DFT results

At the DFT-r2SCAN level, LiLaRhO₄ (space group I4/mcm, tetragonal) shows an E_f of -2.0 eV/atom.
According to r²SCAN+U+rVV10, ordered K₀.₅Na₀.₅MnO₂ (space group P2₁/m, monoclinic) has an E_f of -2.0 eV/atom.